{"compound": "InLa₂Se", "space_group": "No. 63", "method": "r2SCAN+rVV10", "mean Bader atomic volume of lanthanum [Å3]": 25.8, "mean Bader atomic volume of indium [Å3]": 35.2, "mean Bader atomic volume of selenium [Å3]": 35.1}
{"compound": "C₁₂H₁₆BN₆NaS₃", "space_group": "No. 2", "method": "r2SCAN+rVV10", "mean Bader atomic volume of sodium [Å3]": 10.5, "mean Bader atomic volume of boron [Å3]": 1.8, "mean Bader atomic volume of carbon [Å3]": 9.7, "mean Bader atomic volume of nitrogen [Å3]": 11.1, "mean Bader atomic volume of hydrogen [Å3]": 6.6, "mean Bader atomic volume of sulfur [Å3]": 31.9}